1. cubic In$_2$CO (Fd-3m): DFT (PBE) theoretical band gap E$_g$ 0.00 eV
2. trigonal In$_3$As$_2$Sb (P3m1), +3.6% shear, axes [1-100] and [0001]: revPBE theoretical band gap E$_g$ 0.00 eV
3. cubic ordered CdTe$_{0.75}$Se$_{0.25}$ (Pm-3m): DFT (PBE) theoretical band gap E$_g$ 0.00 eV
4. rhombohedral PbCdTe$_2$ (R-3m), biaxially strained by +1% in the (0001) plane: DFT (PBEsol) theoretical band gap E$_g$ 0.00 eV
5. α-cristobalite SiO2 (P41212): revPBE theoretical band gap E$_g$ 5.86 eV; vs experiment: SiO2 (phase not stated): band gap = 9.0 eV (300 K)
6. tetragonal ordered Hf$_{0.75}$Zr$_{0.25}$O$_2$ (P-42m): GW (G₀W₀@PBE) theoretical band gap E$_g$ 6.06 eV
7. monoclinic ordered InGa$_{0.5}$Al$_{0.5}$O$_3$ (Cm), -0.8% strain applied along the [010] axis: HSE06@PBE theoretical band gap E$_g$ 3.14 eV
8. monoclinic ordered Si$_{0.5}$Ge$_{0.5}$ (Cm): GW (G₀W₀@PBE) theoretical band gap E$_g$ 0.94 eV; vs experiment: Si0.5Ge0.5 (alloy, amorphous): optical gap = 1.43 eV (film, hydrogenated a-Si,Ge:H, about 50 at.% Ge, magnetron sputtered, Tauc plot)